Computed values

At the LDA on r2SCAN+rVV10 geometries level, a free-standing Hf0.5Zr0.5O2 slab (parent phase: polar orthorhombic Pca21, orientation: (101), cation layers: 8) (polar c axis, alternating Hf and Zr planes, under +3% biaxial strain, clean surfaces) (remark: not checked against measurements) shows an E_rel of the parent bulk at equal strain (ref. unstrained bulk m-phase, P21/c) of 140.4 meV per cation.
At the HSE06 on r2SCAN+rVV10 geometries level, a free-standing (112) slab of tetragonal (P42/nmc) HfO2 with 8 cation layers (indexed using lattice parameters 3.6, 3.6 and 5.2 Å, applied biaxial strain of -3%, nothing adsorbed) (remark: not checked against measurements) shows an E_rel of the parent bulk at equal strain (ref. unstrained bulk m-phase, P21/c) of 217.7 meV per cation.